When P2_1/c Co2Al9 (101)/Pnma TiSi (001) is calculated with r²SCAN+rVV10, the work of interfacial separation is 3.28 J m⁻², the shortest interfacial contact distance is 2.23 Å and the contact potential difference Φ(Co2Al9) − Φ(TiSi) is 0.259 eV.